Computed values

r²SCAN predicts that Ba3ZrTi2O9 (Pmm2) (+1.12% shear strain between [100] and [010]) (remark: doubtful: the cell may not be fully relaxed) has a m_h* (harmonic average over directions) of 1.348 m0, an elastic strain energy of 0.589 meV/atom and a shear stress τ of 1.245 GPa.